Calculated properties

| Formula | Space group | Case | Functional | Result |
|---|---|---|---|---|
| Rh2SiSe5 | P2/m | - | r²SCAN | density ρ 6.01 g cm⁻³; formation energy ΔEcp relative to the most competing phases -29 meV/atom; energy of cohesion 4.09 eV atom⁻¹ |
| LaThC | R3m | - | r2SCAN+rVV10 | maximum atomic magnetic moment μ_max 0.11 μ_B; magnetization 0.10 T; absolute DOS spin polarization at EF 8 % |
| CrMo₂O₆ | Pnnm | - | r2SCAN+U | density ρ 5.74 g cm⁻³; formation energy ΔEcp relative to the most competing phases 10 meV/atom; N(EF) 0.02 per eV per atom |
| ScOBr | Pmmn | - | r2SCAN+D4 | modulus of rigidity (G) 24 GPa; Young's modulus E 58 GPa |
| Tl₆Se₂S | P3̄ | - | HSE06+D3 | volume 28.8 Å3/atom |
| VP2O6 | C2/c | - | r2SCAN+U | density ρ 3.14 g cm⁻³; formation energy ΔEcp relative to the most competing phases 13 meV/atom |
| GeMoO5 | P-1 | no spin | r2SCAN+rVV10 | volume 10.5 Å3/atom |
| CaCuSF | P4/nmm | - | r²SCAN | modulus of rigidity (G) 41 GPa; Young's modulus E 105 GPa |